crystal	symmetry	functional	V/N [Å3/atom]
BaSrTaMoO6	F-43m	r2SCAN+rVV10	13.3